{"compound": "subsurface N interstitial in Si-terminated RhSi(011) with the MnP structure", "system": "b < a < c setting, least strongly bound N of an adlayer of 10.1 nm⁻² (8/cell), others kept on the surface, lowest-energy subsurface site ≤ 2.15 Å deep", "method": "r2SCAN+rVV10 on rescaled rev-vdW-DF2 geometries", "remark": "the same calculation in rev-vdW-DF2 missed its lab check on pure metals; a whole plane shifted sideways, so it may depend on the slab's size; in this small cell a structure with slid planes lies lower; reference state: metastable, as a structure with a displaced host atom lies over 1 eV lower", "energy relative to adsorbed N [eV]": 0.04}